First-principles data

TiN [Fm3̄m], Cl bound to the Ti vacancy, 6 N and 4 Ti around the chlorine atom
functional: PBEsol on rescaled r2SCAN geometries
remark: not checked against measurements; the small cell strains the interstitial, raising its energy
binding energy of interstitial Cl to the vacancy (positive if they attract, without zero-point energy): 2.68 eV
binding energy of interstitial Cl to the vacancy (positive if they attract, with zero-point energy from r2SCAN): 2.68 eV

M-phase (P21/c) ZrO₂ (001) film with 4 layers of metal ions and vacuum on both sides, lateral cell dimensions optimized, as-cut areas used, no adsorbates
functional: one-shot HSE06 on r2SCAN+rVV10 orbitals and geometries
remark: not checked against measurements; the film left that phase as it relaxed, and what it became depends on the search; the k-mesh can miss a band edge
ionisation energy (mean of both faces): 9.14 eV
electron affinity (mean of both faces): 3.18 eV
computed band gap (counting any surface states): 5.97 eV

the reactant complex of the gas-phase ligand exchange Ir(MeCp)(chd) + Al(CH3)3 → Ir(CH3)(chd) + Al(MeCp)(CH3)2, singlet; chd: 1,3-cyclohexadiene
functional: r2SCAN-D4//ωB97X-D3(BJ)
remark: not checked against measurements
enthalpy at 298 K relative to the separated reactants: -23.5 kJ/mol

ZrSiO₄ [I4₁/amd], Arᵢ defect
functional: DD-RSH-CAM
remark: this charge state isn't settled
distance from the Ar atom to its nearest neighbour, O (charge 0): 2.31 Å
distance from the Ar atom to its nearest neighbour, O (charge -1): 2.34 Å
distance from the Ar atom to its nearest neighbour, O (charge -2): 2.35 Å

bare Mo(110), reaction MoCl5 → MoCl4* + Cl* at a full inhibitor layer of isopropanol (bound by iPrOH → C3H7O* + ½ H2; 3.9 per nm²), less one molecule per cell,, 1.54 nm² cell, gas at 10 Pa
functional: transition-state theory on optB88-vdW//r2SCAN+rVV10
remark: not checked against measurements; an unconfirmed saddle; other bonds change too; the inhibitors move aside, over an unknown barrier; with estimated vibrations
log10 of the net rate per site in s⁻¹, ignoring competing reactions (250 °C): 4.1
log10 of the net rate per site in s⁻¹, ignoring competing reactions (400 °C): 4.1
log10 of the net rate per site in s⁻¹, ignoring competing reactions (550 °C): 4.0

diamond cubic Si [Fd-3m], interstitial Mn, charge 0, spin 3/2, about C3v symmetry, nucleus: Si with 4 Si at 2.32 to 2.38 Å and 1 Mn at 2.48 Å, 2.48 Å from the atom with the most spin
functional: PBEsol on HSE06 geometries
remark: the isotropic part lacks core polarization
isotropic ²⁹Si hyperfine coupling a: 4.16 MHz
axial ²⁹Si hyperfine coupling b (A∥ = a + 2b): 1.52 MHz

AlBrI₂ adsorbate on Al₃Ta(110), Al-terminated
functional: detailed balance with unit sticking on r2SCAN+rVV10//rev-vdW-DF2
remark: the same calculation in rev-vdW-DF2 missed its lab check on binding energies
log10 of the desorption rate constant in s⁻¹ (200 °C): -10.4
log10 of the desorption rate constant in s⁻¹ (300 °C): -5.5
log10 of the desorption rate constant in s⁻¹ (400 °C): -2.2

beta-SiC, Cr_{C} defect, charge state +1, 3 unpaired electrons, off-site Cr resembling a vacancy-interstitial pair, free-carrier scattering neglected, defect concentration 1 × 10²⁰ cm⁻³
functional: HSE06 (partly with r2SCAN force constants) + T-matrix and Boltzmann transport
remark: the same calculation in r2SCAN missed its lab check on dopants that give free carriers; the defect's scattering is probably a little low; leaves out scattering by the defect's spin or reorientation; may not be converged in the phonon mesh
lattice thermal conductivity at 300 K (with only the defect's force-constant change): 209 W/(m K)

tetragonal Hf₀.₅Zr₀.₅O₂ (P42/nmc) whose O sites are 3.12% vacant, uncompensated, in-plane lattice fixed to the polar phase's (001) plane at 0% biaxial strain, most stable orientation of this phase, one Hf₁₆Zr₁₆O₆₂ special quasirandom structure
functional: LDA
remark: the same calculation in r2SCAN+rVV10 missed its lab check
mean static permittivity (at fixed strain): 56.4
static permittivity normal to the film (at fixed strain, with its fourfold axis in the film's plane): 76.0
lowest principal static permittivity (at fixed strain): 19.1
middle principal static permittivity (at fixed strain): 73.2
highest principal static permittivity (at fixed strain): 77.0

the gas-phase dissociation CH2tBu → CH3C(CH)(CH3)2 + H, parent molecule: neopentyl radical
functional: B2GP-PLYP-D3(BJ)//ωB97X-D3(BJ)
remark: not checked against measurements; a ground state's spin is unsure
bond dissociation energy at 0 K: 4.56 eV

wurtzite GaN [P6₃mc], nearest-neighbor Fᵢ–Si_{Ga} pair, charge 0, atom: Si with 1 F at 1.79 Å and 4 N at 1.83 to 1.85 Å, part of the defect
functional: PBEsol ΔSCF on r2SCAN geometries
remark: such values missed their lab check; the frozen core may make Si's shifts 10 to 20% too large
core-level Si 2p binding-energy shift (relative to Si on Ga's site at charge +1): -0.19 eV

gaseous GeH3(NHMe), name: (methylamino)germane
functional: ωB97M-V without VV10//ωB97X-D3(BJ)
dipole moment: 0.86 D

wurtzite AlN alloyed with Sr and Sn at 8.33% and 8.33% of the cation sites, respectively, stress-free, Al₄₀Sr₄Sn₄N₄₈ SQS supercell, one configuration
functional: r²SCAN
remark: the same calculation in r2SCAN+rVV10 missed its lab check
electromechanical coupling kt²: 4.9 %

Cu(110) (clean surface), reaction BuSH → SBu* + H* (by S-H scission; BuSH = butanethiol), 1.08 nm² supercell
functional: r2SCAN+rVV10
S-H distance at the transition state (a bond that the reaction breaks): 1.77 Å
lower bound on the transition state's imaginary frequency: 946 cm-1
zero-point correction to the transition-state energy (relative to the separated reactants): -0.11 eV

isolated system of one neutral lithium atom and one neutral titanium atom, spin-polarized (unrestricted), lowest state found
functional: scalar-relativistic Hartree-Fock
remark: unlike r2SCAN's
net number of unpaired spins (0.15 Å apart): 5
net number of unpaired spins (1 Å apart): 3

interstitial H in amorphous In-Ga-Zn oxide (In:Ga:Zn = 4:2:3), mean over sites, Fermi level at the conduction band minimum, against ½H2
functional: r²SCAN
remark: a learned potential made the glass; not checked against measurements
formation energy (charge +1): -0.98 eV
formation energy (charge -1, counting only the hydride at -1): 1.35 eV

the reaction SiFI2* → SiFI* + I* on Si-terminated IrSi(011) (axes b < a < c)
functional: rev-vdW-DF2
remark: this method missed its lab check; the saddle has no imaginary mode on a rigid slab
activation barrier from the adsorbed reactant: 0.10 eV

O on B's site beside an adatom of H in free-standing monolayer h-BN
functional: HSE06
most stable charge with Fermi level in mid gap: 0.00 e
highest stable charge: 0.00 e
lowest stable charge: -1 e

N_O point defect in a-ZrO₂ sandwiched by Pt(111) contacts, 1.0 Å from the outermost atomic plane of the electrode at interface 1, coordinated by 1 Pt and 3 Zr, 9.9×10¹³ cm⁻²
functional: LAK
remark: one site in one model; the defect moves or rebonds away from this site; includes a wider rearrangement of the stack; another form of the defect shifts it differently; run without spin; only its sign was checked against measurements
shift of the electron barrier (positive if the effective work function rises): -0.13 eV

CH₃C(C)CHC(CH)CH₃* + O* → CH₃C(CH)CHC(C)CH₂* + OH* step on the (101̄5) surface of Ru
functional: harmonic transition-state theory on r2SCAN+rVV10//rev-vdW-DF2
remark: the same calculation in rev-vdW-DF2 missed its lab check on barriers
log10 of the forward rate constant in s⁻¹ (200 °C, per site at unit coverages): -1.9
log10 of the forward rate constant in s⁻¹ (300 °C, per site at unit coverages): 0.7
log10 of the forward rate constant in s⁻¹ (400 °C, per site at unit coverages): 2.5
log10 of the backward rate constant in s⁻¹ (300 °C, per site at unit coverages): 2.4

gas-phase oxidative addition Ir(hfac)(CO) + H2 → IrH2(hfac)(CO), hfac: hexafluoroacetylacetonate
functional: ωB97X-D3(BJ)
H-H distance (broken bond, in the product): 1.59 Å
H-H Mayer bond order (broken bond, in the product): 0.09
Ir-H distance (new bond in the product): 1.55 Å
Ir-H Mayer bond order (new bond in the product): 0.89
Hirshfeld charge on the Ir in the product: 0.16 e

InGaZnO₄ [P2/m], N_{O} defect, Ga and Zn ordered in rows, charge 0, spin 1/2, on the O site with 2 Ga and 2 Zn at a mean 2.03 Å, about Cs symmetry, nucleus: N with 2 Ga at 1.92 Å and 1 Zn at 1.98 Å, part of the defect and with the most spin
functional: r2SCAN on HSE06 geometries
quadrupole coupling eQVzz/h of ¹⁴N: 4.23 MHz
net spin on the atom (in its Voronoi cell): 0.815 electrons

gas-phase dissociative electron attachment e⁻ + SeCl(OiPr) → Se(OiPr)⁻ + Cl
functional: CCSD(T)//ωB97X-D3(BJ)
remark: not checked against measurements
thermochemical threshold energy at 0 K: 0.76 eV

ordered Hf₀.₅Zr₀.₅O₂ [Pc], nearest-neighbor Va_{O}–N_{O} pair, polar orthorhombic phase, Hf and Zr in alternate (001) planes, charge 0, spin 1/2, on the O site with 1 Hf and 2 Zr at a mean 2.11 Å and the O site with 2 Hf and 2 Zr at a mean 2.19 Å, about C1 symmetry, nucleus: Zr with 6 O at 2.10 to 2.22 Å, with the most spin
functional: r2SCAN on HSE06 geometries
quadrupole coupling eQVzz/h of ⁹¹Zr: -53.9 MHz
net spin on the atom (in its Voronoi cell): 0.310 electrons

Ti [P6₃/mmc], under [0001] uniaxial tensile stress
functional: r²SCAN
remark: in r2SCAN the structure is unstable, or nearly so, even before it's strained
volume change (at 1% tensile strain): 0.4 %
volume change (at 2.5% tensile strain): 1.2 %
volume change (at 5% tensile strain): 2.4 %
volume change (at 7.5% tensile strain): 3.6 %
volume change (at 10% tensile strain): 4.7 %
volume change (at 12.5% tensile strain): 5.6 %

hydroxylated m-HfO₂(1̄11) slab with 2.3 singly coordinated and 2.3 bridge-bonded OH groups per nm² of surface, Hf atom (in C9H17HfN2O3; bonded to 2 N and 3 C, and to 2 O of the surface) of the adsorbed product of the step O-Hf(C5H5)(NMe2)2* + O3 → O-Hf(NMe2)2(C5H5O3)* (earlier: HfCp(NMe2)3 binds at O-H and loses NMe2 as HNMe2), coverage 0.76 × 10¹⁴ cm⁻²
functional: r2SCAN on r2SCAN+rVV10 geometries
remark: the product may have lower forms
Bader charge of Hf (ground state): 2.35 e
Bader charge of Hf (with the core hole, counting its charge): 2.32 e
adsorbate's gain of Bader electrons with the core hole (which overstates the charge transfer): 0.37

Ti at the coincidence interface of Cu(111) with Ti(0001), 1 solute per 0.66 nm², 4:3 surface unit cell match, twist angle 30°, Ti strain -0.6% and -0.6%
functional: r²SCAN
remark: this method missed its lab check; an idealized interface, with no sites tried inside the Ti; the conductor would break within itself first
Rice-Wang change in the work of separation per solute atom (negative if embrittling) (solute on the Ti fracture surface): 0.77 eV
change in the work of separation per area (solute on the Ti fracture surface): 0.19 J/m²

Ni [Fm3̄m], fully relaxed (001)[100] shear deformation
functional: RPBE
remark: not checked against measurements
engineering shear strain at the peak stress: 12.2 %

one N atom replacing one O atom in amorphous In-Ga-Zn oxide (In:Ga:Zn atomic ratio 1:3:2), O site, first coordination shell in the undefected structure: 2 Ga (1.84, 1.85 Å) + 1 Zn (1.99 Å)
functional: DD-PBE0
remark: a learned potential made the glass; not checked against measurements, and a related check on crystals missed; a single hole may be bound too weakly; one site in one model
transition level below conduction band (+1/0): 1.70 eV
transition level below conduction band (0/-1): 1.36 eV
transition level above valence band (+1/0): 2.28 eV
transition level above valence band (0/-1): 2.62 eV

gas-phase reaction Ti(nPr)(NMe2)3 → Ti(NMe2)3 + nPr
functional: CCSD(T)//PBE0-D3(BJ)
bond dissociation enthalpy at 298 K: 271.7 kJ/mol

amorphous In-Ga mixed oxide with a molar In-to-Ga ratio of 1:1, O atom (bonded to 2 In and 1 Ga; 2.95 Å from the defect) at an O vacancy holding one H (charge -1; as H on metal; the missing O was bonded to 1 In and 2 Ga; nearest metals Ga at 1.9 Å, Ga at 2.1 Å, In at 2.2 Å, In at 3.5 Å and Ga at 3.7 Å)
functional: LAK on r2SCAN geometries
remark: such values missed their lab check; a learned potential made the glass; metals trap two of the electrons, and in HSE06 such forms are almost never as stable as charge +1; the sign means little, as η is near 1
quadrupole coupling C_Q of ¹⁷O: 4.89 MHz

cleavage of the Ti–O bond of the titanium silicate cluster model Ti(OH)₃-OSi(OH)₃ by OH⁻ in water, reactants plus 3 explicit H2O, etchant conc. 1 M, hydrolysis route
functional: B3LYP-D4/C-PCM
remark: this method missed its lab check; the vibrations don't confirm a saddle; the metal has fewer neighbors than in many solids, so may react far more easily than its film; the metal may hold too few waters; ωB97M-V's barriers on metals are below measured ones; forms with a further bridge, which can be much lower, were left out
Gibbs energy rise at 25 °C (between the two points that set ωB97M-V's barrier): 46.0 kJ/mol